First-principles data

trisilylamine adsorbed on bare InP(110) (adsorbed without dissociation, 0.68/nm²) was studied in r2SCAN+rVV10, where its shortest bond from adsorbate H to surface In equals 2.29 Å, its largest change in Si-H bond length on adsorption equals 0.030 Å and its largest change in Si-N bond length on adsorption equals 0.022 Å.

B<sub>2</sub>H<sub>6</sub> adsorbed on bare bixbyite-structured In<sub>2</sub>O<sub>3</sub>(111) (adsorbed without dissociation, 0.56/nm²) was studied in r2SCAN+rVV10 (remark: at best metastable, as a reacted form is lower in r2SCAN+rVV10), where its shortest bond from adsorbate H to surface In equals 2.38 Å and its largest change in B-H bond length on adsorption equals 0.017 Å.